DFT results

## PbGeP2O8 (space group C2/c), neutral Pb-on-P antisite, 48-atom cell
PBEsol results
net magnetic moment of the simulation cell (spin only): 1 μ_B
maximum spin magnetic moment on a single atom: 0.309 μ_B